Computed values

Compound  Space group  System  Functional  Heat-carrier mean free path (median) [nm]  Median heat-carrier speed [km s⁻¹]  Median τph (heat carriers) [ps]
AgAlCr4Se8  F-43m  at 300 K  DFT (r2SCAN)  150  2.2  55
rhombohedral CuFeF₆  R3̄, #148  at 300 K  r²SCAN+U  18  3.1  5.9
tetragonal FeAl₂O₄  I4₁/amd, #141  at 600 K  r²SCAN+U  17  4.1  3.9
orthorhombic KP₄N₇  Pnma, #62  at 600 K  DFT (r2SCAN)  9.7  3.7  2.7
orthorhombic YMnGaO₅  Pbam, #55  at 300 K  r²SCAN+U  79  3.8  15
L12 NbRu₃  Pm3̄m, #221  at 600 K  DFT (r2SCAN)  12  2.5  5.4
Bi2CuIrO8  Cmmm  at 300 K  DFT (r2SCAN)  29  2.8  9.0
orthorhombic Ba₂SrBi₂  Cmc2₁, #36  at 300 K  r²SCAN+rVV10  18  1.3  11